Computed values

GGA-PBE gives the (001) surface of monoclinic HfTiO4 (C2/m) (19.6 Å slab) an E_vac − E_VBM of 6.68 eV.
PBE+D3(BJ) predicts that a neutral V_S center (site 1 of 3) in trigonal TiMoS3Te (P3m1) (24 atoms per supercell) (remark: doubtful) has a total magnetization of the cell of 0.001 μB.